Simulation summary

Within DFT (r2SCAN), BaPd4Ag2 (I4/mmm, no. 139) is found to have an absorption of a small sphere in water (400 to 700 nm) of 17 μm²/μm³ and an absorption of a small sphere in water (700 to 1350 nm) of 7.4 μm²/μm³.
Ni9CuGe2 (P4/mmm, no. 123) was studied in DFT (r2SCAN), where its absorption of a small sphere in water (400 to 700 nm) equals 17 μm²/μm³ and its absorption of a small sphere in water (700 to 1350 nm) equals 3.2 μm²/μm³.
Within DFT (r2SCAN), La2RuIr3Ge4 (P-4m2, no. 115) is found to have an absorption of a small sphere in water (400 to 700 nm) of 17 μm²/μm³ and an absorption of a small sphere in water (700 to 1350 nm) of 5.9 μm²/μm³.
Within DFT (r2SCAN), NiRh5Ga4 (P4/mmm, no. 123) is found to have an absorption of a small sphere in water (400 to 700 nm) of 14 μm²/μm³ and an absorption of a small sphere in water (700 to 1350 nm) of 4.4 μm²/μm³.
Y2PtGa3 (Cm, no. 8) was studied in DFT (r2SCAN), where its absorption of a small sphere in water (400 to 700 nm) equals 16 μm²/μm³ and its absorption of a small sphere in water (700 to 1350 nm) equals 5.5 μm²/μm³.
Within r2SCAN+rVV10, La2PbSb (Cmcm) is found to have an absorption of a small sphere in water (400 to 700 nm) of 13 μm²/μm³ and an absorption of a small sphere in water (700 to 1350 nm) of 5.5 μm²/μm³.
Within DFT (r2SCAN), LaNiAuAl2 (P4/nmm, no. 129) is found to have an absorption of a small sphere in water (400 to 700 nm) of 22 μm²/μm³ and an absorption of a small sphere in water (700 to 1350 nm) of 6.5 μm²/μm³.
Within DFT (r2SCAN), HfCuP2 (P4/nmm) is found to have an absorption of a small sphere in water (400 to 700 nm) of 13 μm²/μm³ and an absorption of a small sphere in water (700 to 1350 nm) of 4.9 μm²/μm³.